Computed values

| compound | space group | case | theory | remark | energy above the most favorable adatom position on the terrace [eV] |
|---|---|---|---|---|---|
| Al | Fm-3m | solute Ag on the (111) surface, unreconstructed, with the B step (close-packed, with a triangular microfacet), on the vicinal (332) surface with terraces 13.1 Å wide, one Ag per 8.5 Å of step, with Ag as an adatom on the terrace, in an hcp hollow | PBEsol | not checked against measurements; on a coarse k-mesh | 0.02 |